{"formula": "ZrSi", "sg": "Cmcm", "case": "zirconium-on-silicon antisite", "xc": "DFT-r2SCAN", "ΔV_rel, 96-site supercell [Å³]": 14.4, "Bader charge on the Zr antisite [e]": 0.16}
{"formula": "first saddle point along the Si–N bond-breaking path for Si(NH2)3-NHSi(CH3)3 (SiCN cluster model) + HF + H3O⁺ in water", "case": "3 further explicit waters, etchant at 1 mol/L, its parts already together, associative path; at this point: Si-F forms", "xc": "B3LYP-D4/C-PCM", "interatomic distance r(Si-N) for the bond to the departing group [angstrom]": 1.706, "unsigned wavenumber of the imaginary mode [cm-1]": 150, "Si···F distance for the bond being formed [angstrom]": 2.342, "∠(incoming group···central atom–leaving group) [deg]": 173}
{"formula": "reaction Rh(EtCp)(cod)* + H* → Rh(cod)* + EtCpH* on Rh(111)", "case": "EtCpH: 1-ethylcyclopentadiene, cod: 1,5-cyclooctadiene", "xc": "rev-vdW-DF2", "remark": "this method missed its lab check; only an estimate, as no saddle converged; further bonds break past the saddle", "E_a relative to separately adsorbed reactants [eV]": 0.90}
{"formula": "IrSi", "sg": "Pnma", "case": "randomly placed interstitial O atoms, 6.0 per 100 lattice sites, atoms at rest, averaged over directions", "xc": "r2SCAN + Kubo-Greenwood on PBEsol geometries", "remark": "not checked against measurements; the true value may be far higher, owing to localization; part may come from the host's own distortion", "electrical resistivity in the T → 0 limit [micro-ohm cm]": 305, "residual electrical resistivity normalized by defect concentration [μΩ cm per % of sites]": 51}
{"formula": "amorphous Al2O3 with 7.2×10¹⁴ OH/cm²", "case": "isopropoxodimethylaluminium adsorbed on a full inhibitor layer of aniline (bound by aniline + OH* → C6H6N* + H2O; 4.5 per nm²), 1.11 nm² cell", "xc": "transition-state theory on ωB97M-V//r2SCAN+rVV10", "remark": "not checked against measurements; one patch of a glass that a learned potential made; the slab has a lower form; with estimated vibrations", "common logarithm of k_des in s⁻¹ for the molecularly adsorbed species leaving intact at 150 °C": 11.7, "common logarithm of k_des in s⁻¹ for the molecularly adsorbed species leaving intact at 250 °C": 12.8}
{"formula": "bare Ru(0001) slab", "case": "Cl atom (bonded to Al) of intact adsorbed AlCl3, coverage 0.99 per nm²", "xc": "r2SCAN on r2SCAN+rVV10 geometries", "remark": "at best metastable, as a reacted form is lower", "ground-state partial charge on Cl from Bader analysis [e]": -0.80, "Bader atomic charge q(Cl) in the core-hole final state, hole charge counted [e]": -0.04, "adsorbate Bader electron gain in the core-hole state (overstates charge transfer)": 0.57}
{"formula": "reaction Mo(N(CH3)2)3(NH)* + H* → Mo(N(CH3)2)2(NH)* + HN(CH3)2* on Mo/N-terminated β-Mo2N(001)", "xc": "RPBE//rev-vdW-DF2", "remark": "this method puts whole depositions too far uphill", "ΔE_r (each adsorbed species calculated separately) [eV]": 0.12}
{"formula": "the reaction Cu(CH3)* → Cu* + CH3* on Al-terminated θ-CuAl2(001)", "xc": "r2SCAN+rVV10//rev-vdW-DF2", "remark": "the same calculation in rev-vdW-DF2 missed its lab check; the saddle has no imaginary mode on a rigid slab", "barrier height from the adsorbed reactant to the transition state [eV]": 0.22}
{"formula": "HfO2", "sg": "Pca21", "case": "Ti on Hf's site, net spin 2 μB at charge +2 and 1 μB at charge +1", "xc": "DFT-HSE06", "remark": "the same atoms are lower as another defect; from an extrapolated curve; such values missed their lab check", "reorganization energy in charge state +2, from the optimized geometry of charge state +1 [eV]": 1.12, "S_HR in charge state +2, from the geometry of charge state +1": 36}
{"formula": "diamond-cubic Ge", "sg": "Fd-3m", "case": "zinc interstitial defect", "xc": "DD-RSH-CAM", "remark": "an unsure finite-size correction; a charge may not be stable; a lower state may be missing; spin-orbit coupling matters here, and is left out; this method missed its lab check", "trap level E_t − E_v (2+/1+) [eV]": 0.08, "trap depth E_c − E_t (2+/1+) [eV]": 0.63}
{"formula": "gas-phase reaction WF4Cl2 → WF3Cl2 + F", "xc": "PBE0-D3(BJ)", "initial-state W-F bond length for the ligand that is lost [angstrom]": 1.836, "total Wiberg-Mayer bond index to the leaving ligand": 0.82, "compliance-based force constant of the bond that breaks [N/m]": 489, "atoms-in-molecules (AIM) charge on the leaving ligand in the reactant [e]": -0.60, "vertical electronic dissociation energy (unrelaxed fragments) [kJ/mol]": 515}
{"formula": "gaseous GeCl2(NH2)", "case": "name: amidodichlorogermanium", "xc": "ωB97M-V//ωB97X-D3(BJ)", "remark": "not checked against measurements", "IP_vert [eV]": 8.80, "AIE [eV]": 7.67, "EA_vert [eV]": 2.09, "adiabatic electron affinity (AEA) [eV]": 3.14, "VDE (anion) [eV]": 4.02}
{"formula": "bare Mo(110) slab", "case": "surface Mo atom (bonded to 10 Mo, and to S of the adsorbate; level with the adsorbate-free surface's top heavy atom; one of 3 alike) beside reacted HexSH (split into C6H13S (on Mo) and H (on Mo)), coverage 0.89 per nm²", "xc": "r2SCAN on r2SCAN+rVV10 geometries", "remark": "other products may be lower", "ground-state partial charge on Mo from Bader analysis [e]": 0.11, "Bader atomic charge q(Mo) in the core-hole final state, hole charge counted [e]": -0.33, "difference between the highest and lowest initial-state Mo 3d5/2 shifts of like atoms [eV]": 0.18}
{"formula": "amorphous Ga2O3", "case": "Ga atom (bonded to 5 O at 1.85 to 2.02 Å), defect-free, quenched sample 1", "xc": "HSE06 on r2SCAN geometries", "remark": "such values missed their lab check; a learned potential made the glass", "quadrupole interaction constant C_Q of the ⁷¹Ga nucleus [MHz]": -25.2}
{"formula": "solid In2(OtBu)6", "case": "molecular crystal, space group P-1, 1 formula unit per primitive cell, an ordered model of a disordered crystal", "xc": "PBE0-D4//rev-vdW-DF2", "remark": "the same calculation in rev-vdW-DF2 missed its lab check on differences between like compounds; melting and decomposition are ignored; this method overstates metal-organics' vapor pressures, on average over tenfold; a very soft mode may overstate the entropy and pressure", "log10(p_vap/Pa) at 25 °C": -1.5, "log10(p_vap/Pa) at 125 °C": 3.7, "log10(p_vap/Pa) at 175 °C": 5.4, "log10(p_vap/Pa) at 225 °C": 6.8, "T_sub at a vapor pressure of 1 Torr [K]": 361}
{"formula": "AlMeCl2 adsorbed on bare NiAl(110)", "case": "coverage 1.08 per nm², intact", "xc": "vdW-DF2", "remark": "the same calculation in r2SCAN+rVV10 missed its lab check; counts from the monomer, though the vapour can be largely dimers", "adsorption energy, defined as E(adsorbate/surface) − E(surface) − E(free adsorbate) [eV]": -0.86}